Q: What does DFT-HSE06 give for a (11-20)-oriented surface of BaSrTe2 [R-3m, no. 166] (9.6 Å film)?
A: The surface energy is 0.54 J/m^2.